Calculated properties

Crystal & Functional & Remark & Result \\
\hline
(HfO2)0.73(SiO2)0.27 glass & r2SCAN+rVV10 & a learned potential made the glass; this method failed its lab check; its conductivities tend to be low & Allen–Feldman thermal conductivity κ_AF at T = 600 K 0.823 W m⁻¹ K⁻¹ \\
amorphous In59Zn41 oxide & r²SCAN & a learned potential made the glass & ε_s 14.708 \\